{"compound": "MgZnO₂", "space_group": "Pmc2₁, orthorhombic", "system": "substitutional chromium impurity at the zinc site (Cr_Zn), ordered alloy", "method": "HSE06 hybrid DFT", "distance from the Cr atom to its nearest neighbour, O (charge +2) [Å]": 1.78, "displacement of the Cr atom from the lattice site (charge +2) [Å]": 0.02, "distance from the Cr atom to its nearest neighbour, O (charge +1) [Å]": 1.88, "displacement of the Cr atom from the lattice site (charge +1) [Å]": 0.07, "distance from the Cr atom to its nearest neighbour, O (charge 0) [Å]": 2.00, "displacement of the Cr atom from the lattice site (charge 0) [Å]": 0.13}